1. AgZnGaTe<sub>3</sub> (space group Cm): r2SCAN with spin-orbit coupling spin splitting at the bottom of the conduction band with the r2SCAN meta-GGA 0.000 meV, r2SCAN k-linear spin-splitting coefficient at the CBM 0.36 eV Å, Rashba contribution to the spin texture at the conduction band edge (r2SCAN) 75 %, single-axis share of the spin texture at the conduction band minimum in r²SCAN 77 %, overall weight of one spin axis in the CB-edge spin texture with the r2SCAN meta-GGA 77 %, r2SCAN VBM valley splitting 0.000 meV
2. Tl<sub>3</sub>TaSe<sub>2</sub>S<sub>2</sub> (space group Fmm2): r2SCAN with spin-orbit coupling spin splitting at the bottom of the conduction band with the r2SCAN meta-GGA 65 meV, r2SCAN k-linear spin-splitting coefficient at the CBM 0.49 eV Å, Rashba contribution to the spin texture at the conduction band edge (r2SCAN) 96 %, single-axis share of the spin texture at the conduction band minimum in r²SCAN 68 %, overall weight of one spin axis in the CB-edge spin texture with the r2SCAN meta-GGA 68 %, r2SCAN VBM valley splitting 0.000 meV